Relaxed structures from a DFT study of these cases:
- (cyclopentadienyl)indium adsorbed on a full inhibitor layer of aniline (bound by aniline → C6H6N* + ½ H2; 4.5 per nm²) on bare TiN(100)
- the reaction [C6H6N]* + InCp → C5H5* + [C6H6N]In (InCp = (cyclopentadienyl)indium) at a full inhibitor layer of aniline (bound by aniline → C6H6N* + ½ H2; 4.5 per nm²) on bare TiN(100)
- (cyclopentadienyl)indium adsorbed on a full inhibitor layer of aniline (bound by aniline → C6H6N* + ½ H2; 4.5 per nm²), less one molecule per cell, on bare TiN(100)
- the reaction [C6H5N]H* + InCp → [C6H5N]In* + CpH (InCp = (cyclopentadienyl)indium) at a full inhibitor layer of aniline (bound by aniline → C6H6N* + ½ H2; 4.5 per nm²), less one molecule per cell, on bare TiN(100)

They can include metastable forms and reference structures, such as a clean host or a free molecule. Learned potentials proposed many of the starting structures, and made any amorphous part.

A slab (C47H47InN87Ti80), relaxed in r2SCAN+rVV10 with the first 80 atoms held:
262
Lattice="13.3585 0 0 0 13.3585 0 0 0 27.5" pbc="T T F"
N 0 0 6
N 6.679 0 6
Ti 4.676 0.668 6
Ti 11.355 0.668 6
N 2.672 1.336 6
N 9.351 1.336 6
Ti 0.668 2.004 6
Ti 7.347 2.004 6
N 5.343 2.672 6
N 12.023 2.672 6
Ti 3.34 3.34 6
Ti 10.019 3.34 6
N 1.336 4.008 6
N 8.015 4.008 6
Ti 6.011 4.676 6
Ti 12.691 4.676 6
N 4.008 5.343 6
N 10.687 5.343 6
Ti 2.004 6.011 6
Ti 8.683 6.011 6
N 0 6.679 6
N 6.679 6.679 6
Ti 4.676 7.347 6
Ti 11.355 7.347 6
N 2.672 8.015 6
N 9.351 8.015 6
Ti 0.668 8.683 6
Ti 7.347 8.683 6
N 5.343 9.351 6
N 12.023 9.351 6
Ti 3.34 10.019 6
Ti 10.019 10.019 6
N 1.336 10.687 6
N 8.015 10.687 6
Ti 6.011 11.355 6
Ti 12.691 11.355 6
N 4.008 12.023 6
N 10.687 12.023 6
Ti 2.004 12.691 6
Ti 8.683 12.691 6
Ti 0 0 8.112
Ti 6.679 0 8.112
N 4.676 0.668 8.112
N 11.355 0.668 8.112
Ti 2.672 1.336 8.112
Ti 9.351 1.336 8.112
N 0.668 2.004 8.112
N 7.347 2.004 8.112
Ti 5.343 2.672 8.112
Ti 12.023 2.672 8.112
N 3.34 3.34 8.112
N 10.019 3.34 8.112
Ti 1.336 4.008 8.112
Ti 8.015 4.008 8.112
N 6.011 4.676 8.112
N 12.691 4.676 8.112
Ti 4.008 5.343 8.112
Ti 10.687 5.343 8.112
N 2.004 6.011 8.112
N 8.683 6.011 8.112
Ti 0 6.679 8.112
Ti 6.679 6.679 8.112
N 4.676 7.347 8.112
N 11.355 7.347 8.112
Ti 2.672 8.015 8.112
Ti 9.351 8.015 8.112
N 0.668 8.683 8.112
N 7.347 8.683 8.112
Ti 5.343 9.351 8.112
Ti 12.023 9.351 8.112
N 3.34 10.019 8.112
N 10.019 10.019 8.112
Ti 1.336 10.687 8.112
Ti 8.015 10.687 8.112
N 6.011 11.355 8.112
N 12.691 11.355 8.112
Ti 4.008 12.023 8.112
Ti 10.687 12.023 8.112
N 2.004 12.691 8.112
N 8.683 12.691 8.112
N 13.355 0.007 10.241
Ti 4.686 0.657 10.229
Ti 11.343 0.666 10.232
N 2.677 1.332 10.249
N 9.35 1.331 10.238
Ti 0.688 2.026 10.214
Ti 7.357 1.989 10.235
N 5.342 2.678 10.242
N 12.019 2.679 10.239
Ti 3.314 3.346 10.231
Ti 9.986 3.358 10.224
Ti 6.056 4.692 10.231
Ti 12.726 4.688 10.221
N 4.009 5.344 10.249
N 10.688 5.344 10.243
Ti 1.966 6.011 10.23
Ti 8.647 6.005 10.221
Ti 4.7 7.336 10.227
Ti 11.387 7.331 10.221
N 2.68 8.008 10.248
N 9.36 8.01 10.236
Ti 0.677 8.677 10.225
Ti 7.347 8.677 10.231
N 5.338 9.359 10.241
N 12.016 9.353 10.237
Ti 3.307 10.03 10.234
Ti 9.983 10.039 10.218
Ti 12.73 11.339 10.215
Ti 6.055 11.366 10.235
N 4.014 12.02 10.25
N 10.687 12.023 10.244
Ti 1.995 12.684 10.226
Ti 8.643 12.686 10.22
N 6.672 0.005 10.26
N 1.339 4.013 10.258
N 8.015 4 10.258
N 0.001 6.684 10.257
N 6.68 6.685 10.261
N 1.338 10.683 10.254
N 8.015 10.681 10.254
Ti 5.351 2.66 12.222
Ti 12.037 2.66 12.219
Ti 10.691 5.335 12.249
Ti 4.01 5.352 12.239
Ti 9.352 8.024 12.211
Ti 5.359 9.343 12.223
Ti 12.036 9.359 12.224
Ti 3.988 12.03 12.249
Ti 10.689 12.03 12.228
Ti 13.351 13.352 12.231
N 4.646 0.67 12.334
Ti 9.349 1.332 12.256
Ti 2.649 1.35 12.287
N 0.655 1.993 12.294
N 7.343 1.986 12.314
N 3.361 3.348 12.348
N 10.037 3.344 12.317
N 6.017 4.679 12.348
N 12.672 4.674 12.321
N 8.705 6.016 12.324
N 4.66 7.352 12.341
N 11.344 7.366 12.32
Ti 2.66 8.022 12.255
N 0.668 8.675 12.303
N 7.358 8.682 12.329
N 3.352 10.026 12.349
N 10.035 10.018 12.336
N 6.014 11.353 12.343
N 12.676 11.366 12.35
N 1.999 12.694 12.341
N 8.695 12.7 12.317
N 11.36 0.668 12.384
N 2.014 6.019 12.357
Ti 1.364 4.023 12.489
Ti 8.037 3.996 12.506
Ti 6.67 6.673 12.523
Ti 13.324 6.687 12.519
Ti 1.341 10.685 12.504
Ti 6.653 13.343 12.52
Ti 8.058 10.676 12.551
H 10.02 2.019 14.179
H 10.575 6.35 14.271
H 3.206 8.834 14.354
N 6.519 0.115 14.503
N 1.218 3.813 14.476
N 8.026 3.809 14.479
H 4.975 4.799 14.494
N 13.248 6.654 14.497
N 6.703 6.85 14.509
N 1.154 10.544 14.477
N 8.131 10.775 14.502
H 3.181 2.024 14.565
H 5.32 11.077 14.645
H 10 8.829 14.665
H 7.586 11.608 14.738
H 7.019 0.944 14.817
H 0.494 4.433 14.83
H 7.31 7.61 14.81
H 7.4 4.477 14.92
H 0.787 6.881 14.923
H 0.468 11.192 14.851
C 2.229 1.669 14.967
C 9.413 1.896 15.073
C 1.164 2.595 15.095
C 11.009 5.956 15.186
C 2.557 8.703 15.219
C 8.465 2.895 15.394
C 12.38 6.17 15.444
C 1.504 9.622 15.423
H 2.984 13.077 15.439
C 2.148 0.4 15.533
C 5.199 5.195 15.48
C 5.126 11.725 15.493
C 5.705 13.011 15.519
C 6.119 6.259 15.602
C 9.706 9.271 15.614
C 8.739 10.295 15.637
H 10.495 0.158 15.686
C 0.029 2.184 15.826
C 9.779 0.916 15.987
H 12.562 2.881 15.953
H 9.094 5.434 15.952
H 3.765 7.136 16.032
C 1.019 0.012 16.242
C 10.148 5.507 16.177
C 2.935 7.805 16.212
C 13.326 0.918 16.388
H 3.894 3.81 16.457
C 4.609 4.614 16.593
H 4.028 10.229 16.559
C 4.425 11.235 16.591
C 5.477 0.438 16.667
H 5.887 1.441 16.7
C 7.991 2.909 16.726
C 12.831 5.867 16.747
H 11.09 8.078 16.727
C 0.834 9.561 16.666
H 0.987 12.397 16.717
C 10.334 8.852 16.779
H 13.349 10.222 16.838
C 6.427 6.692 16.911
C 8.41 10.846 16.896
H 7.656 11.625 16.941
H 12.445 0.638 16.957
H 7.292 3.686 17.023
H 0.517 6.04 16.978
H 7.134 7.508 17.038
C 9.261 0.92 17.274
C 10.616 5.203 17.448
C 2.287 7.79 17.44
H 1.461 4.137 17.522
C 8.389 1.948 17.637
C 11.969 5.393 17.719
C 1.23 8.676 17.652
C 4.247 12.011 17.728
C 4.774 13.3 17.75
H 2.709 1.809 17.9
C 4.92 5.058 17.874
H 9.54 0.151 17.983
C 5.836 6.101 18.016
C 10.004 9.414 18.007
C 9.029 10.409 18.053
H 9.937 4.845 18.211
H 2.6 7.094 18.209
C 1.805 3.759 18.472
H 4.64 0.573 18.621
H 7.995 1.985 18.647
H 0.695 8.666 18.595
H 3.707 11.616 18.58
C 2.475 2.529 18.67
H 4.45 4.605 18.738
H 12.359 5.175 18.708
H 10.493 9.075 18.911
H 6.091 6.465 19.005
H 8.746 10.851 19.002
C 1.699 4.409 19.727
In 0.169 2.272 19.803
H 1.254 5.378 19.907
C 2.782 2.418 20.05
H 3.294 1.593 20.525
C 2.302 3.579 20.702
H 2.384 3.795 21.757

A slab (C47H47InN87Ti80), relaxed in r2SCAN+rVV10 with the first 80 atoms held:
262
Lattice="13.3585 0 0 0 13.3585 0 0 0 27.5" pbc="T T F"
N 0 0 6
N 6.679 0 6
Ti 4.676 0.668 6
Ti 11.355 0.668 6
N 2.672 1.336 6
N 9.351 1.336 6
Ti 0.668 2.004 6
Ti 7.347 2.004 6
N 5.343 2.672 6
N 12.023 2.672 6
Ti 3.34 3.34 6
Ti 10.019 3.34 6
N 1.336 4.008 6
N 8.015 4.008 6
Ti 6.011 4.676 6
Ti 12.691 4.676 6
N 4.008 5.343 6
N 10.687 5.343 6
Ti 2.004 6.011 6
Ti 8.683 6.011 6
N 0 6.679 6
N 6.679 6.679 6
Ti 4.676 7.347 6
Ti 11.355 7.347 6
N 2.672 8.015 6
N 9.351 8.015 6
Ti 0.668 8.683 6
Ti 7.347 8.683 6
N 5.343 9.351 6
N 12.023 9.351 6
Ti 3.34 10.019 6
Ti 10.019 10.019 6
N 1.336 10.687 6
N 8.015 10.687 6
Ti 6.011 11.355 6
Ti 12.691 11.355 6
N 4.008 12.023 6
N 10.687 12.023 6
Ti 2.004 12.691 6
Ti 8.683 12.691 6
Ti 0 0 8.112
Ti 6.679 0 8.112
N 4.676 0.668 8.112
N 11.355 0.668 8.112
Ti 2.672 1.336 8.112
Ti 9.351 1.336 8.112
N 0.668 2.004 8.112
N 7.347 2.004 8.112
Ti 5.343 2.672 8.112
Ti 12.023 2.672 8.112
N 3.34 3.34 8.112
N 10.019 3.34 8.112
Ti 1.336 4.008 8.112
Ti 8.015 4.008 8.112
N 6.011 4.676 8.112
N 12.691 4.676 8.112
Ti 4.008 5.343 8.112
Ti 10.687 5.343 8.112
N 2.004 6.011 8.112
N 8.683 6.011 8.112
Ti 0 6.679 8.112
Ti 6.679 6.679 8.112
N 4.676 7.347 8.112
N 11.355 7.347 8.112
Ti 2.672 8.015 8.112
Ti 9.351 8.015 8.112
N 0.668 8.683 8.112
N 7.347 8.683 8.112
Ti 5.343 9.351 8.112
Ti 12.023 9.351 8.112
N 3.34 10.019 8.112
N 10.019 10.019 8.112
Ti 1.336 10.687 8.112
Ti 8.015 10.687 8.112
N 6.011 11.355 8.112
N 12.691 11.355 8.112
Ti 4.008 12.023 8.112
Ti 10.687 12.023 8.112
N 2.004 12.691 8.112
N 8.683 12.691 8.112
N 13.354 0.005 10.245
Ti 4.688 0.652 10.228
Ti 11.36 0.668 10.243
N 2.676 1.333 10.249
N 9.353 1.33 10.239
Ti 0.673 2.018 10.219
Ti 7.356 1.998 10.23
N 5.342 2.677 10.241
Ti 3.322 3.345 10.227
Ti 9.998 3.354 10.236
N 1.341 4.012 10.249
Ti 6.055 4.693 10.228
Ti 12.72 4.681 10.237
N 4.011 5.345 10.247
Ti 1.969 6.016 10.224
Ti 8.65 6 10.228
Ti 4.703 7.335 10.224
Ti 11.383 7.326 10.221
N 2.681 8.012 10.246
N 9.358 8.008 10.24
Ti 0.672 8.675 10.219
Ti 7.348 8.679 10.233
N 5.337 9.358 10.241
N 12.013 9.354 10.236
Ti 3.308 10.033 10.236
Ti 9.981 10.035 10.22
Ti 6.053 11.363 10.232
Ti 12.729 11.35 10.226
N 10.686 12.024 10.245
Ti 1.981 12.689 10.234
Ti 8.641 12.683 10.221
N 6.672 0.005 10.258
N 12.019 2.679 10.252
N 8.019 4 10.259
N 10.688 5.341 10.251
N 0 6.68 10.253
N 6.682 6.685 10.262
N 1.337 10.683 10.252
N 8.014 10.68 10.253
N 4.009 12.02 10.253
Ti 9.342 1.336 12.244
Ti 5.345 2.662 12.221
Ti 4.018 5.35 12.238
Ti 2.664 8.013 12.248
Ti 9.349 8.023 12.217
Ti 5.355 9.343 12.224
Ti 12.032 9.357 12.219
Ti 10.682 12.025 12.227
N 4.641 0.672 12.323
Ti 2.643 1.358 12.282
N 0.66 2 12.264
N 7.344 1.994 12.314
Ti 12.052 2.651 12.271
N 3.367 3.341 12.337
N 10.038 3.333 12.341
N 6.013 4.679 12.339
N 12.685 4.678 12.342
Ti 10.695 5.331 12.262
N 2.018 6.029 12.34
N 8.703 6.014 12.336
N 4.662 7.352 12.342
N 11.34 7.364 12.32
N 0.667 8.665 12.287
N 7.357 8.68 12.332
N 10.029 10.017 12.348
N 6.007 11.35 12.334
Ti 3.988 12.03 12.258
N 2.008 12.682 12.325
N 8.686 12.699 12.326
Ti 13.349 13.34 12.299
N 11.342 0.661 12.365
Ti 1.394 4.058 12.42
N 3.35 10.022 12.357
N 12.671 11.356 12.355
Ti 8.035 3.995 12.512
Ti 6.666 6.67 12.516
Ti 13.32 6.7 12.518
Ti 1.344 10.672 12.481
Ti 6.65 13.341 12.496
Ti 8.046 10.678 12.555
H 9.732 1.826 14.337
H 10.59 6.39 14.345
H 3.24 8.868 14.439
N 1.098 10.481 14.449
N 6.444 0.119 14.474
N 7.996 3.868 14.489
N 1.465 4.076 14.502
H 4.844 4.854 14.472
N 13.256 6.731 14.501
N 6.687 6.814 14.514
N 8.028 10.784 14.507
H 0.782 4.799 14.721
H 10.008 8.97 14.713
H 0.277 10.991 14.75
H 7.452 11.602 14.732
H 6.971 0.93 14.788
H 7.339 7.529 14.831
H 5.143 11.157 14.761
C 1.895 1.749 14.898
H 2.964 1.944 14.929
C 1.004 2.86 14.864
H 7.459 4.642 14.872
H 0.777 7.03 14.921
C 0.026 0.219 15.005
C 1.409 0.452 14.981
H 2.093 12.973 15.032
C 12.98 2.611 15.113
C 12.52 1.315 15.159
C 9.091 1.824 15.219
C 11.057 5.964 15.231
H 12.987 12.585 15.17
H 11.471 1.134 15.339
H 12.304 3.451 15.256
C 2.574 8.744 15.293
C 1.454 9.59 15.419
C 4.803 11.947 15.426
C 5.434 13.207 15.373
C 8.268 2.945 15.457
C 5.063 5.258 15.456
C 12.429 6.189 15.459
C 6.039 6.268 15.594
C 9.568 9.278 15.659
C 8.537 10.24 15.661
H 9.815 13.283 15.921
H 9.183 5.338 16.028
C 9.229 0.809 16.16
C 10.243 5.424 16.219
H 3.853 7.312 16.231
C 5.031 0.817 16.316
H 5.488 1.8 16.278
C 2.967 7.919 16.343
H 3.638 3.976 16.395
C 3.89 11.655 16.437
H 3.474 10.66 16.499
C 4.407 4.724 16.557
C 0.719 9.514 16.623
C 12.939 5.808 16.719
H 13.187 10.127 16.73
C 7.724 3.062 16.758
H 10.888 8.056 16.818
C 10.08 8.776 16.85
H 0.636 5.959 16.915
C 6.342 6.69 16.909
C 8.035 10.652 16.916
H 7.234 11.385 16.938
H 7.129 3.937 16.996
H 7.094 7.463 17.05
C 4.097 0.524 17.294
C 8.624 0.911 17.404
C 10.766 5.041 17.445
C 3.527 12.613 17.374
C 2.26 7.898 17.537
H 0.823 1.614 17.661
C 7.905 2.069 17.703
C 12.126 5.239 17.684
C 1.123 8.698 17.661
C 4.716 5.158 17.842
H 11.601 2.34 17.867
H 3.811 1.295 18.003
C 5.692 6.143 18.002
H 8.725 0.112 18.128
C 9.571 9.193 18.075
C 8.541 10.132 18.094
H 2.808 12.372 18.147
H 10.126 4.605 18.203
H 2.585 7.261 18.35
C 0.171 1.415 18.501
In 12.133 12.569 18.462
C 12.169 1.794 18.606
H 12.559 4.935 18.63
H 0.539 8.678 18.575
H 7.45 2.184 18.681
H 4.205 4.742 18.701
H 5.946 6.497 18.995
H 9.972 8.792 18.998
H 8.127 10.465 19.04
C 0.528 0.735 19.691
H 1.503 0.332 19.925
C 11.688 1.354 19.865
H 10.689 1.506 20.249
C 12.749 0.698 20.535
H 12.706 0.262 21.523

A slab (C47H47InN87Ti80), relaxed in r2SCAN+rVV10 with the first 80 atoms held:
262
Lattice="13.3585 0 0 0 13.3585 0 0 0 27.5" pbc="T T F"
N 0 0 6
N 6.679 0 6
Ti 4.676 0.668 6
Ti 11.355 0.668 6
N 2.672 1.336 6
N 9.351 1.336 6
Ti 0.668 2.004 6
Ti 7.347 2.004 6
N 5.343 2.672 6
N 12.023 2.672 6
Ti 3.34 3.34 6
Ti 10.019 3.34 6
N 1.336 4.008 6
N 8.015 4.008 6
Ti 6.011 4.676 6
Ti 12.691 4.676 6
N 4.008 5.343 6
N 10.687 5.343 6
Ti 2.004 6.011 6
Ti 8.683 6.011 6
N 0 6.679 6
N 6.679 6.679 6
Ti 4.676 7.347 6
Ti 11.355 7.347 6
N 2.672 8.015 6
N 9.351 8.015 6
Ti 0.668 8.683 6
Ti 7.347 8.683 6
N 5.343 9.351 6
N 12.023 9.351 6
Ti 3.34 10.019 6
Ti 10.019 10.019 6
N 1.336 10.687 6
N 8.015 10.687 6
Ti 6.011 11.355 6
Ti 12.691 11.355 6
N 4.008 12.023 6
N 10.687 12.023 6
Ti 2.004 12.691 6
Ti 8.683 12.691 6
Ti 0 0 8.112
Ti 6.679 0 8.112
N 4.676 0.668 8.112
N 11.355 0.668 8.112
Ti 2.672 1.336 8.112
Ti 9.351 1.336 8.112
N 0.668 2.004 8.112
N 7.347 2.004 8.112
Ti 5.343 2.672 8.112
Ti 12.023 2.672 8.112
N 3.34 3.34 8.112
N 10.019 3.34 8.112
Ti 1.336 4.008 8.112
Ti 8.015 4.008 8.112
N 6.011 4.676 8.112
N 12.691 4.676 8.112
Ti 4.008 5.343 8.112
Ti 10.687 5.343 8.112
N 2.004 6.011 8.112
N 8.683 6.011 8.112
Ti 0 6.679 8.112
Ti 6.679 6.679 8.112
N 4.676 7.347 8.112
N 11.355 7.347 8.112
Ti 2.672 8.015 8.112
Ti 9.351 8.015 8.112
N 0.668 8.683 8.112
N 7.347 8.683 8.112
Ti 5.343 9.351 8.112
Ti 12.023 9.351 8.112
N 3.34 10.019 8.112
N 10.019 10.019 8.112
Ti 1.336 10.687 8.112
Ti 8.015 10.687 8.112
N 6.011 11.355 8.112
N 12.691 11.355 8.112
Ti 4.008 12.023 8.112
Ti 10.687 12.023 8.112
N 2.004 12.691 8.112
N 8.683 12.691 8.112
N -0.001 0.003 10.241
Ti 11.355 0.649 10.221
Ti 4.694 0.654 10.224
N 2.676 1.328 10.239
N 9.352 1.332 10.236
Ti 0.681 2.03 10.222
Ti 7.351 2.002 10.231
N 5.339 2.678 10.242
N 12.016 2.678 10.236
Ti 3.313 3.347 10.224
Ti 9.988 3.359 10.219
Ti 6.056 4.687 10.229
Ti 12.73 4.691 10.223
N 4.007 5.343 10.248
N 10.685 5.347 10.248
Ti 1.96 5.999 10.222
Ti 8.639 6.001 10.219
Ti 4.7 7.333 10.218
Ti 11.382 7.341 10.227
N 2.675 8.008 10.235
N 9.357 8.01 10.24
Ti 0.663 8.684 10.239
Ti 7.349 8.684 10.23
N 12.016 9.348 10.234
N 5.339 9.359 10.241
Ti 3.315 10.033 10.226
Ti 10.005 10.041 10.235
Ti 12.717 11.329 10.237
Ti 6.051 11.371 10.235
N 4.012 12.022 10.246
Ti 1.984 12.678 10.232
Ti 8.65 12.676 10.229
N 6.679 0.007 10.261
N 1.338 4.007 10.254
N 8.016 4.001 10.256
N 6.676 6.686 10.257
N 13.356 6.686 10.261
N 1.338 10.681 10.263
N 8.018 10.681 10.258
N 10.689 12.02 10.251
Ti 2.653 1.34 12.243
Ti 9.354 1.346 12.22
Ti 5.351 2.663 12.223
Ti 12.031 2.673 12.213
Ti 3.996 5.347 12.237
Ti 10.676 5.347 12.236
Ti 2.664 8.024 12.217
Ti 9.339 8.019 12.223
Ti 5.349 9.346 12.225
Ti 3.996 12.032 12.243
N 4.65 0.67 12.33
N 11.344 0.684 12.316
N 0.657 1.993 12.342
N 7.353 2.007 12.329
N 3.361 3.335 12.334
N 10.035 3.334 12.347
N 6.003 4.678 12.333
N 12.68 4.675 12.339
N 2.018 6.013 12.329
N 8.691 6.017 12.325
N 4.643 7.348 12.322
N 11.328 7.338 12.336
N 0.68 8.684 12.338
N 7.348 8.683 12.326
Ti 12.036 9.334 12.266
N 3.359 10.015 12.35
N 10.027 10.007 12.337
N 6.007 11.362 12.346
N 12.695 11.361 12.338
Ti 10.698 12.031 12.282
N 8.698 12.697 12.33
Ti 13.342 13.348 12.251
N 2.004 12.701 12.357
Ti 1.363 3.987 12.527
Ti 8.045 3.997 12.549
Ti 13.336 6.648 12.514
Ti 6.645 6.67 12.501
Ti 1.371 10.694 12.504
Ti 8.045 10.677 12.526
Ti 6.658 13.352 12.519
H 3.049 1.83 14.362
H 2.734 8.444 14.409
H 9.515 8.398 14.449
H 10.079 12.828 14.447
N 6.629 0.221 14.495
H 12.479 0.808 14.468
N 1.379 3.942 14.491
N 8.045 4.074 14.505
N 6.553 6.847 14.479
N 13.333 6.789 14.491
N 8.06 10.67 14.507
H 5.012 4.643 14.55
N 1.413 10.792 14.555
H 5.216 11.309 14.614
H 9.553 1.852 14.715
H 11.71 4.657 14.677
H 7.609 4.968 14.737
H 7.164 1.044 14.767
H 0.6 7.549 14.752
H 7.136 7.626 14.781
H 7.631 11.533 14.837
H 0.942 4.786 14.858
H 1.195 11.727 14.898
C 12.166 0.011 15.133
In 12.126 10.107 15.103
C 10.948 12.637 15.071
C 2.498 1.934 15.297
C 9.118 8.675 15.423
C 2.46 8.753 15.413
C 1.68 3.065 15.497
C 5.072 5.189 15.488
C 11.834 5.219 15.6
C 5.857 6.357 15.559
C 12.67 6.354 15.611
C 8.369 9.861 15.565
C 1.842 10.002 15.606
C 5.286 11.845 15.555
C 6.013 13.051 15.607
C 9.143 2.225 15.653
C 8.368 3.399 15.654
H 3.467 0.225 16.145
C 2.82 1.072 16.336
H 3.265 6.967 16.264
H 10.023 6.972 16.347
C 10.872 11.858 16.26
C 12.843 13.021 16.303
C 2.811 7.927 16.47
C 9.455 7.879 16.51
H 0.433 0.074 16.616
H 3.937 3.722 16.553
C 4.496 4.645 16.629
H 4.277 10.314 16.648
H 10.015 11.299 16.601
H 10.681 3.838 16.747
C 4.771 11.274 16.71
H 10.112 0.709 16.809
C 9.488 1.591 16.84
C 1.215 3.288 16.813
C 11.272 4.741 16.775
C 5.977 6.982 16.818
C 12.858 7.009 16.849
C 6.14 0.325 16.861
H 6.675 1.266 16.923
C 7.951 3.895 16.91
H 7.371 4.807 16.946
H 0.149 7.876 16.889
H 6.552 7.897 16.892
C 7.993 10.209 16.885
C 1.647 10.395 16.949
H 0.6 4.161 17.006
H 7.439 11.127 17.042
C 12.059 12.083 17.004
H 1.237 11.375 17.145
C 2.349 1.313 17.621
C 1.547 2.431 17.845
C 9.079 8.248 17.795
C 2.576 8.326 17.781
C 4.656 5.255 17.868
C 5.399 6.432 17.948
C 4.917 11.903 17.941
C 11.485 5.388 17.988
C 12.278 6.531 18.011
C 8.351 9.425 17.967
C 2.004 9.573 18.006
H 12.28 11.648 17.969
C 5.599 13.116 18.002
C 9.061 2.091 18.065
C 8.287 3.249 18.086
H 2.615 0.643 18.43
H 9.346 7.624 18.638
H 2.841 7.673 18.602
H 1.176 2.642 18.842
H 4.211 4.815 18.752
H 4.512 11.447 18.837
H 5.716 0.272 18.95
H 11.04 4.997 18.895
H 5.529 6.933 18.901
H 12.456 7.056 18.944
H 9.335 1.587 18.983
H 7.946 3.664 19.028
H 8.049 9.738 18.961
H 1.836 9.92 19.02
